bismuth antimonide Bi2Sb (P-3m1), (10-10)-oriented surface by r2SCAN+rVV10 → specific surface energy 0.49 J/m²
TaZrPbTlO6 (R3m), (11-20)-oriented surface by r2SCAN meta-GGA → specific surface energy 0.92 J/m²
Ga2In6Sr3BaGe15 (R3), (11-20)-oriented surface by r2SCAN meta-GGA (remark: perhaps lowered by a distortion) → specific surface energy 0.70 J/m²
KTlGa2Te3 (P2/m), (10-1) surface by r2SCAN+rVV10 → specific surface energy 0.33 J/m²
Mo3Sb4AsTe2 (I4/mmm), (112) surface by r2SCAN+rVV10 → specific surface energy 1.25 J/m²
osmium aluminum silicide Os4AlSi3 (P4/mmm), (111)-oriented surface by r2SCAN meta-GGA → specific surface energy 2.40 J/m²
potassium titanium arsenide KTiAs (P4/nmm), (001)-oriented surface by r2SCAN meta-GGA → specific surface energy 0.13 J/m²
CsW2NO2F14 (P-1), (1-10)-oriented surface by r2SCAN+rVV10 → specific surface energy 0.14 J/m²
Cd4Sb3As (P21), (111) surface by r2SCAN+rVV10 → specific surface energy 0.56 J/m²
WSiC2 (P63mc), (10-11)-oriented surface by r2SCAN meta-GGA → specific surface energy 2.29 J/m²
lead scandium telluride PbSc3Te6 (C2/m), (13-1)-oriented surface by r2SCAN meta-GGA → specific surface energy 0.29 J/m²
potassium aluminum tin phosphide KAl3SnP4 (P3m1), (0001)-oriented surface by r2SCAN+rVV10 (remark: may be polar) → specific surface energy 0.54 J/m²